{"formula": "YHOSe", "sg": "P21/m", "case": "-4.5% biaxial strain parallel to (001), zero out-of-plane strain", "xc": "DFT-HSE06", "nearest-neighbor distance averaged over all atoms [Å]": 1.723, "minimum distance from Se to its nearest neighbors [Å]": 2.657, "distance from selenium to the furthest atom in its first coordination sphere [Å]": 2.884}
{"formula": "V2Au", "sg": "C2/m", "case": "uniaxial ε_[001] = -2.4%, ε⊥ = 0", "xc": "DFT-r2SCAN", "nearest-neighbor distance averaged over all atoms [Å]": 2.535, "minimum distance from Au to its nearest neighbors [Å]": 2.700, "distance from gold to the furthest atom in its first coordination sphere [Å]": 3.223}
{"formula": "CaF2", "sg": "Fm-3m", "case": "sheared by +2.25% between the [110] and [001] axes", "xc": "DFT-r2SCAN", "nearest-neighbor distance averaged over all atoms [Å]": 2.338, "minimum distance from F to its nearest neighbors [Å]": 2.338, "distance from fluorine to the furthest atom in its first coordination sphere [Å]": 2.374}
{"formula": "BaSrLa4Cd2O10", "sg": "I422", "case": "on the lattice of BaSrLa4Zn2O10", "xc": "DFT-r2SCAN", "nearest-neighbor distance averaged over all atoms [Å]": 2.249, "average of the 4 shortest interatomic distances from the Cd site [Å]": 2.083}
{"formula": "SiO2", "sg": "I-4", "xc": "DFT-r2SCAN", "remark": "doubtful: two programs disagree under PBEsol", "nearest-neighbor distance averaged over all atoms [Å]": 1.610}
{"formula": "Sn3PbSi", "sg": "R3m", "case": "on the lattice of Sn3GeSi", "xc": "DFT-r2SCAN", "nearest-neighbor distance averaged over all atoms [Å]": 2.627, "average of the 4 shortest interatomic distances from the Pb site [Å]": 2.726}
{"formula": "Ba3CaSe4", "sg": "Cmmm", "case": "on the lattice of Ba3CaTe4", "xc": "DFT-r2SCAN", "nearest-neighbor distance averaged over all atoms [Å]": 3.404, "average of the 6 shortest interatomic distances from the Se site [Å]": 3.454}
{"formula": "Ag2Cu3Al3", "sg": "R32", "case": "on the lattice of Ag2Zn3Al3", "xc": "DFT-r2SCAN", "nearest-neighbor distance averaged over all atoms [Å]": 2.602, "average of the 14 shortest interatomic distances from the Cu site [Å]": 2.982}
{"formula": "InGa4N5", "sg": "Imm2", "case": "fixed InAl4N5 cell", "xc": "DFT-r2SCAN", "nearest-neighbor distance averaged over all atoms [Å]": 1.919, "average of the 4 shortest interatomic distances from the Ga site [Å]": 1.911}
{"formula": "VIr", "sg": "I41/amd", "case": "fixed TaIr cell", "xc": "DFT-r2SCAN", "nearest-neighbor distance averaged over all atoms [Å]": 2.756, "average of the 12 shortest interatomic distances from the V site [Å]": 2.827}
{"formula": "H", "sg": "Pa-3", "case": "at p = 1 GPa", "xc": "HSE06+D3", "nearest-neighbor distance averaged over all atoms [Å]": 0.744, "minimum distance from H to its nearest neighbors [Å]": 0.744, "distance from hydrogen to the furthest atom in its first coordination sphere [Å]": 0.744}
{"formula": "SnSe", "sg": "R-3m", "case": "fixed GeSe cell", "xc": "r2SCAN+rVV10", "nearest-neighbor distance averaged over all atoms [Å]": 2.657, "average of the 3 shortest interatomic distances from the Sn site [Å]": 2.657}
{"formula": "NaInSe2", "sg": "P-3m1", "case": "-3% biaxial strain parallel to (0001), zero out-of-plane strain", "xc": "DFT-r2SCAN", "nearest-neighbor distance averaged over all atoms [Å]": 2.791, "minimum distance from In to its nearest neighbors [Å]": 2.735, "distance from indium to the furthest atom in its first coordination sphere [Å]": 2.735}
{"formula": "WV2S2Se4", "sg": "Cm", "case": "fixed WMo2S2Se4 cell", "xc": "r2SCAN+D3(BJ)", "nearest-neighbor distance averaged over all atoms [Å]": 2.432, "average of the 6 shortest interatomic distances from the V site [Å]": 2.445}
{"formula": "MgIn2HfO6", "sg": "R3", "case": "uniaxial ε_[11-20] = -4.5%, ε⊥ = 0", "xc": "DFT-HSE06", "nearest-neighbor distance averaged over all atoms [Å]": 2.027, "minimum distance from Mg to its nearest neighbors [Å]": 2.001, "distance from magnesium to the furthest atom in its first coordination sphere [Å]": 2.184}
{"formula": "WTi5C3N3", "sg": "P4mm", "case": "on the lattice of HfTi5C3N3", "xc": "DFT-r2SCAN", "nearest-neighbor distance averaged over all atoms [Å]": 2.140, "average of the 6 shortest interatomic distances from the W site [Å]": 2.179}
{"formula": "KNbO3", "sg": "P4mm", "case": "uniaxial ε_[001] = +2%, ε⊥ = 0", "xc": "DFT-r2SCAN", "nearest-neighbor distance averaged over all atoms [Å]": 2.090, "minimum distance from Nb to its nearest neighbors [Å]": 1.831, "distance from niobium to the furthest atom in its first coordination sphere [Å]": 2.358}
{"formula": "Ba2SrO3", "sg": "Immm", "case": "uniaxial ε_[010] = +3%, ε⊥ = 0", "xc": "DFT-r2SCAN", "nearest-neighbor distance averaged over all atoms [Å]": 2.658, "minimum distance from Ba to its nearest neighbors [Å]": 2.701, "distance from barium to the furthest atom in its first coordination sphere [Å]": 2.819}
{"formula": "BaYF5", "sg": "P4/mmm", "case": "-2.25% biaxial strain in the (001) plane, other dimensions held", "xc": "DFT-r2SCAN", "nearest-neighbor distance averaged over all atoms [Å]": 2.377, "minimum distance from F to its nearest neighbors [Å]": 2.261, "distance from fluorine to the furthest atom in its first coordination sphere [Å]": 2.798}
{"formula": "YZrBi", "sg": "I4/mmm", "case": "fixed ScZrBi cell", "xc": "DFT-r2SCAN", "nearest-neighbor distance averaged over all atoms [Å]": 3.037, "average of the 5 shortest interatomic distances from the Y site [Å]": 3.062}
{"formula": "GaTe", "sg": "R3m", "case": "fixed GaSe cell", "xc": "r2SCAN+D3(BJ)", "nearest-neighbor distance averaged over all atoms [Å]": 2.452, "average of the 3 shortest interatomic distances from the Te site [Å]": 2.558}
{"formula": "TaWN", "sg": "P31m", "case": "fixed TaNbN cell", "xc": "DFT-r2SCAN", "nearest-neighbor distance averaged over all atoms [Å]": 2.115, "average of the 3 shortest interatomic distances from the W site [Å]": 2.122}
{"formula": "MoCuAl", "sg": "Fmmm", "case": "fixed RuCuAl cell", "xc": "DFT-r2SCAN", "nearest-neighbor distance averaged over all atoms [Å]": 2.422, "average of the 13 shortest interatomic distances from the Mo site [Å]": 2.766}
{"formula": "SrPdH2", "sg": "R-3m", "case": "on the lattice of BaPdH2", "xc": "DFT-r2SCAN", "nearest-neighbor distance averaged over all atoms [Å]": 1.925, "average of the 6 shortest interatomic distances from the Sr site [Å]": 2.718}
{"formula": "Nb6PtGa", "sg": "Pm-3", "case": "fixed Mo6PtGa cell", "xc": "DFT-r2SCAN", "nearest-neighbor distance averaged over all atoms [Å]": 2.544, "average of the 14 shortest interatomic distances from the Nb site [Å]": 2.885}
{"formula": "MoSSe", "sg": "Pnma", "case": "fixed ZrSSe cell", "xc": "DFT-r2SCAN", "nearest-neighbor distance averaged over all atoms [Å]": 2.535, "average of the 7 shortest interatomic distances from the Mo site [Å]": 2.674}
{"formula": "downeyite (SeO2)", "case": "sheared by +1.5% between the [110] and [001] axes", "xc": "r2SCAN+D3(BJ)", "nearest-neighbor distance averaged over all atoms [Å]": 1.687, "minimum distance from Se to its nearest neighbors [Å]": 1.629, "distance from selenium to the furthest atom in its first coordination sphere [Å]": 1.806}
{"formula": "Pb5CdS5Se", "sg": "P3m1", "case": "uniaxial ε_[0001] = +2%, ε⊥ = 0", "xc": "DFT-HSE06", "nearest-neighbor distance averaged over all atoms [Å]": 2.897, "minimum distance from S to its nearest neighbors [Å]": 2.734, "distance from sulfur to the furthest atom in its first coordination sphere [Å]": 3.101}
{"formula": "HfZrTiS6", "sg": "P3m1", "case": "[11-20] axis strained uniaxially by +0.75%", "xc": "rVV10", "remark": "doubtful: the cells may differ in a second way, such as a distortion that only some of them made, so their differences needn't come from the stated change", "nearest-neighbor distance averaged over all atoms [Å]": 2.517, "minimum distance from Ti to its nearest neighbors [Å]": 2.413, "distance from titanium to the furthest atom in its first coordination sphere [Å]": 2.563}
{"formula": "Mg2ZrAu4Ge", "sg": "P4/mmm", "case": "fixed Mg2ZrRh4Ge cell", "xc": "DFT-r2SCAN", "nearest-neighbor distance averaged over all atoms [Å]": 2.672, "average of the 14 shortest interatomic distances from the Au site [Å]": 2.869}
{"formula": "HfNi4Cu", "sg": "F-43m", "case": "on the lattice of TaNi4Cu", "xc": "DFT-r2SCAN", "nearest-neighbor distance averaged over all atoms [Å]": 2.438, "average of the 16 shortest interatomic distances from the Hf site [Å]": 2.748}
{"formula": "LaSc2H3At6", "sg": "Cm", "case": "fixed LaSc2F3At6 cell", "xc": "r2SCAN+D3(BJ)", "nearest-neighbor distance averaged over all atoms [Å]": 2.656, "average of the 3 shortest interatomic distances from the H site [Å]": 2.356}